First-principles data

r²SCAN run on (113) orthorhombic Al2CaSe2S2 surface (Cccm, orthorhombic), top layer CaAl2, then S, from the bulk band edges finished: ionization potential (IP) = 6.28 eV
HSE run on MgO, H migration by the interstitial mechanism, rock-salt, charge -1 (remark: this method missed its lab check) finished: energy barrier for migration in three dimensions = 0.87 eV
HSE run on 2H-tungsten disulfide, hydrogen–vacancy defect pair (H_i–Va_W) (remark: v_W–H_i(-3) may not be converged; at or just beyond a band edge in HSE06) finished: ε(2−/3−) − E_v = 1.50 eV, E_c − ε(2−/3−) = 0.01 eV
r²SCAN with HSE06 band edges run on rock-salt magnesium selenide, interstitial selenium, under the most favorable growth conditions for the defect finished: defect formation energy E^f for a mid-gap Fermi level = 2.56 eV
r²SCAN+rVV10 run on (11-20) rhombohedral Tl2PbSe2O8 surface (R-3m, rhombohedral), top layer 2 O, then Tl2PbSe2O4, from the bulk band edges finished: electron affinity χ = 3.25 eV
r²SCAN run on (100) orthorhombic CuLa2SbS5 surface (Ima2, orthorhombic), top layer a half layer of S, then LaSbS, from the bulk band edges finished: electron affinity χ = 3.90 eV
r²SCAN with HSE06 band edges run on tetragonal AlSr2BaO4F (I4/mcm, tetragonal), substitutional nickel impurity at the aluminum site finished: FWHM at 300 K of the luminescence from electron capture by a centre of charge 0 = 0.68 eV
r²SCAN+rVV10 with HSE06 band edges run on α-tin selenide, substitutional indium impurity at the tin site, under the most favorable growth conditions for the defect (remark: further charges may be stable) finished: formation energy at the VBM for charge state 0 = 0.81 eV, formation energy at the VBM for charge state -1 = 0.99 eV